Calculations on orthorhombic SiSe [Cmc21] (scheme: MBD, parts: layers) with HSE06+MBD (on r2SCAN+rVV10's structures) yield an exfoliation energy from HSE06 with many-body dispersion of 11.7 meV/Å^2.